DFT results

PBEsol gives Re substituting for Ni in 2H-BaNiO3 in P63/mmc (1 in 6) a total spin moment ms of the cell of 2.999 μ_B and a highest spin moment of any atom of 0.862 μ_B.
r²SCAN predicts that As substituting for Mg (6-fold site) in Mg2TiO4 in P4122 (1 in 8) has a total spin moment ms of the cell of 1 μ_B and a highest spin moment of any atom of 0.627 μ_B.